Computed values

We ran r²SCAN on CmSiO$_4$ (I4$_1$/amd) and found that its DOS at the Fermi level is 0.40 per eV per atom. When BiGaCrO6 (P42nm) is calculated with r²SCAN, the CBM effective mass is 5.00 m₀. When RhCoCa$_2$O$_6$ (P-1) is calculated with r2SCAN+U, the stiffness coefficient c$_{44}$ is 56.0 GPa, the stiffness coefficient c$_{55}$ is 72.0 GPa, the stiffness coefficient c$_{66}$ is 89.1 GPa, the stiffness coefficient c$_{14}$ is 1.0 GPa, the stiffness coefficient c$_{15}$ is 13.2 GPa and the stiffness coefficient c$_{16}$ is 5.5 GPa. We ran r²SCAN on Sn$_2$VNb$_5$ (P-4m2) and found that its vanadium electric field gradient (V$_{zz}$) is -1.50 ×10²¹ V/m², its quadrupole asymmetry parameter for vanadium is 0.00, its magnitude of C$_Q$(V) is 1.89 MHz, its frequency of the uppermost V NQR line is 0.405 MHz, its tin electric field gradient (V$_{zz}$) is -2.18 ×10²¹ V/m² and its quadrupole asymmetry parameter for tin is 0.31. We ran r²SCAN on Pu$_3$GeC (P6$_3$/mmc) and found that its interband part of Im ε(ω) at a photon energy of 0.5 eV is 19, its interband part of Im ε(ω) at a photon energy of 0.75 eV is 22, its interband part of Im ε(ω) at a photon energy of 1 eV is 27, its interband part of Im ε(ω) at a photon energy of 1.25 eV is 25, its interband part of Im ε(ω) at a photon energy of 1.5 eV is 24 and its interband part of Im ε(ω) at a photon energy of 2 eV is 18. When PdBiYSe$_3$ (Cmcm) is calculated with r2SCAN+rVV10, the E$_f$ is -1.05 eV atom⁻¹. We ran r²SCAN on AgNi$_4$Y (F-43m) and found that its ⟨μ$_{spin}$(Ni)⟩ including induced moments is 0.35 μ_B. We ran r2SCAN+U on NiCmO$_3$ (Pnma) and found that its bare plasma frequency ω$_{pl}$ is 1.87 eV, its square root of the mean-square Fermi velocity is 2.51 ×10⁵ m/s, its bulk resistivity × electron mean free path is 39.7 ×10⁻¹⁶ Ω m², its ω$_p$,min is 1.79 eV, its largest intraband plasma frequency is 2.01 eV and its ρλ product along the best axis is 37.1 ×10⁻¹⁶ Ω m².